Simulation summary

| crystal | symmetry | case | method | ρλ product along [001] [10⁻¹⁶ Ω m²] |
|---|---|---|---|---|
| WZrTa$_{2}$C$_{2}$ | P3m1 | in the Ta$_{2}$NbWC$_{2}$ lattice | DFT-PBEsol | 36.09 |
| NiPdBaSi | R3m | in the BaPdNiGa lattice | DFT-PBEsol | 72.88 |
| Al$_{3}$Cu$_{2}$ | P$\bar{3}$m1 | - | DFT-PBEsol | 14.41 |
| MoCu2Ag | P4/mmm | on the lattice of MoPt2Ag | DFT (r2SCAN) | 20.73 |